Calculated properties

At the r2SCAN with spin–orbit coupling level, p-type conduction in barium zinc orthosilicate (BaZnSiO4) (P63) (remark: The holes are so heavy that they may hop rather than move in bands, which the calculation assumes) shows a Seebeck coefficient at 600 K (doping 1e+18 per cm³) of 836 μV/K, a Seebeck coefficient at 600 K (doping 1e+19 per cm³) of 638 μV/K, a Seebeck coefficient at 600 K (doping 1e+20 per cm³) of 440 μV/K and a Seebeck coefficient at 600 K (doping 1e+21 per cm³) of 246 μV/K.
According to r2SCAN with spin–orbit coupling, electrons in AgAlS2 (R-3m) has a Seebeck coefficient at 300 K (doping 1e+18 per cm³) of -520 μV/K, a Seebeck coefficient at 300 K (doping 1e+19 per cm³) of -323 μV/K, a Seebeck coefficient at 300 K (doping 1e+20 per cm³) of -144 μV/K and a Seebeck coefficient at 300 K (doping 1e+21 per cm³) of -37 μV/K.